When Ag2CdSiSe4 in I-42m is calculated with r²SCAN+rVV10, the gap slope with pressure is 49.3 meV/GPa, the calculated gap slope with log volume is -2.87 eV, the calculated least direct gap slope with log volume is -2.42 eV and the hydrostatic bulk modulus is 58.1 GPa.

When ZnCoFe4O8 (zinc cobalt iron oxide) in No. 160 is calculated with r²SCAN+U, the gap slope with pressure is -16.9 meV/GPa, the calculated gap slope with log volume is 3.14 eV, the calculated least direct gap slope with log volume is 1.32 eV, the log moment slope with log volume is 0.14 and the hydrostatic bulk modulus is 186 GPa.

When YInSeS in No. 160 is calculated with r²SCAN+rVV10, the gap slope with pressure is -179 meV/GPa, the calculated gap slope with log volume is 6.30 eV, the calculated least direct gap slope with log volume is 5.04 eV and the hydrostatic bulk modulus is 35.1 GPa.

We ran r²SCAN+U+rVV10 on Cs3FeBr5 (cesium iron bromide) in No. 140 and found that its gap slope with pressure is -56.0 meV/GPa, its calculated gap slope with log volume is 0.78 eV, its calculated least direct gap slope with log volume is 0.75 eV, its log moment slope with log volume is 0.00 and its hydrostatic bulk modulus is 14.0 GPa.

When Mn3FeO8 (manganese iron oxide) in No. 166 is calculated with r²SCAN+U+rVV10, the gap slope with pressure is -5.3 meV/GPa, the calculated gap slope with log volume is 0.25 eV, the calculated least direct gap slope with log volume is 1.73 eV, the log moment slope with log volume is 0.13 and the hydrostatic bulk modulus is 46.1 GPa.

When GdYO3 (gadolinium yttrium oxide) in No. 62 is calculated with DFT (r2SCAN), the gap slope with pressure is 49.9 meV/GPa, the calculated gap slope with log volume is -6.73 eV, the calculated least direct gap slope with log volume is -6.73 eV, the log moment slope with log volume is 0.02 and the hydrostatic bulk modulus is 135 GPa.

When C8H12O2 in No. 4 is calculated with r²SCAN+rVV10, the gap slope with pressure is -35.2 meV/GPa, the calculated gap slope with log volume is 0.42 eV, the calculated least direct gap slope with log volume is 0.43 eV and the hydrostatic bulk modulus is 12.0 GPa.

We ran DFT (r2SCAN) on ordered Ba0.5Sr0.5ZnOTe in No. 156 and found that its gap slope with pressure is 88.0 meV/GPa, its calculated gap slope with log volume is -4.26 eV, its calculated least direct gap slope with log volume is -4.26 eV and its hydrostatic bulk modulus is 48.5 GPa.

We ran DFT (r2SCAN) on CaInGaF6 in P312 and found that its gap slope with pressure is -240 meV/GPa, its calculated gap slope with log volume is 6.41 eV, its calculated least direct gap slope with log volume is 5.86 eV and its hydrostatic bulk modulus is 26.7 GPa.

When Mn4SiO4(TeO3)Br2 in No. 11 is calculated with r²SCAN+U+rVV10, the gap slope with pressure is -76.1 meV/GPa, the calculated gap slope with log volume is 4.50 eV, the calculated least direct gap slope with log volume is 4.58 eV, the log moment slope with log volume is 0.05 and the hydrostatic bulk modulus is 59.1 GPa.

When Cu2CdSnTe3S in No. 8 is calculated with r²SCAN+rVV10, the gap slope with pressure is 22.5 meV/GPa, the calculated gap slope with log volume is -1.27 eV, the calculated least direct gap slope with log volume is -2.27 eV and the hydrostatic bulk modulus is 56.3 GPa.

We ran DFT (r2SCAN) on Ca2(CO3)F2 in Pbcn and found that its gap slope with pressure is 39.2 meV/GPa, its calculated gap slope with log volume is -2.93 eV and its hydrostatic bulk modulus is 74.8 GPa.

We ran r²SCAN+rVV10 on C14H11KO4 in No. 15 and found that its gap slope with pressure is -210 meV/GPa, its calculated gap slope with log volume is 2.75 eV, its calculated least direct gap slope with log volume is 2.08 eV and its hydrostatic bulk modulus is 13.1 GPa.

We ran r²SCAN+U on kröhnkite-type Na2Mn(SO4)2·2H2O and found that its gap slope with pressure is 5.6 meV/GPa, its calculated gap slope with log volume is -0.25 eV, its calculated least direct gap slope with log volume is -0.23 eV, its log moment slope with log volume is 0.01 and its hydrostatic bulk modulus is 44.4 GPa.

When Cs2GaSb2 (cesium gallium antimonide) in No. 62 is calculated with r²SCAN+rVV10, the gap slope with pressure is -76.4 meV/GPa, the calculated gap slope with log volume is 1.25 eV, the calculated least direct gap slope with log volume is 1.28 eV and the hydrostatic bulk modulus is 16.3 GPa.

When Gd6MoO12 in R-3 is calculated with DFT (r2SCAN), the gap slope with pressure is -18.6 meV/GPa, the calculated gap slope with log volume is 2.77 eV, the calculated least direct gap slope with log volume is 2.81 eV, the log moment slope with log volume is 0.02 and the hydrostatic bulk modulus is 149 GPa.

We ran r²SCAN+rVV10 on C5H6N4O in P21 and found that its gap slope with pressure is -129 meV/GPa, its calculated gap slope with log volume is 2.33 eV, its calculated least direct gap slope with log volume is 1.08 eV and its hydrostatic bulk modulus is 18.1 GPa.

We ran r²SCAN+rVV10 on ordered Mg0.5Zn0.5Te in No. 31 and found that its gap slope with pressure is 104 meV/GPa, its calculated gap slope with log volume is -4.63 eV, its calculated least direct gap slope with log volume is -4.63 eV and its hydrostatic bulk modulus is 44.6 GPa.

We ran r²SCAN+U on Rb2CoF6 (rubidium cobalt fluoride) in No. 225 and found that its gap slope with pressure is -23.7 meV/GPa, its calculated gap slope with log volume is 0.52 eV, its calculated least direct gap slope with log volume is 0.46 eV, its log moment slope with log volume is 0.09 and its hydrostatic bulk modulus is 21.9 GPa.

We ran r²SCAN+U on SrFeF4 in I4/mcm and found that its gap slope with pressure is -19.3 meV/GPa, its calculated gap slope with log volume is 1.34 eV, its calculated least direct gap slope with log volume is 1.41 eV, its log moment slope with log volume is 0.04 and its hydrostatic bulk modulus is 69.4 GPa.

We ran r²SCAN+U on BaSrCoF6 (barium strontium cobalt fluoride) in No. 163 and found that its gap slope with pressure is -12.4 meV/GPa, its calculated gap slope with log volume is 0.61 eV, its calculated least direct gap slope with log volume is 0.61 eV, its log moment slope with log volume is 0.00 and its hydrostatic bulk modulus is 49.2 GPa.

We ran r²SCAN+rVV10 on C20H22CdN8O6 in No. 2 and found that its gap slope with pressure is 34.1 meV/GPa, its calculated gap slope with log volume is -0.44 eV, its calculated least direct gap slope with log volume is 0.27 eV and its hydrostatic bulk modulus is 12.9 GPa.

When MgFeGe2O6 in No. 15 is calculated with r²SCAN+U, the gap slope with pressure is -4.6 meV/GPa, the calculated gap slope with log volume is 0.58 eV, the calculated least direct gap slope with log volume is 0.58 eV, the log moment slope with log volume is 0.02 and the hydrostatic bulk modulus is 128 GPa.

When Bi4V2O11 in P1 is calculated with r²SCAN+rVV10, the gap slope with pressure is -56.4 meV/GPa, the calculated gap slope with log volume is 1.75 eV, the calculated least direct gap slope with log volume is 2.44 eV and the hydrostatic bulk modulus is 31.0 GPa.